Calculated properties

SrZrAg$_{2}$ in P4/mmm
functional: PET-OMat-S (machine-learned potential)
Hill shear modulus: 21.50 GPa
aggregate Young's modulus Y (VRH): 56.87 GPa
C11: 71.44 GPa
C12: 46.70 GPa
C13: 37.76 GPa
C33: 93.79 GPa

Cs2AuCl in P4/mmm
functional: SevenNet-l3i5 (machine-learned potential)
Hill shear modulus: 5.57 GPa
aggregate Young's modulus Y (VRH): 14.53 GPa
C11: 24.21 GPa
C12: 6.32 GPa
C13: 6.54 GPa
C33: 23.59 GPa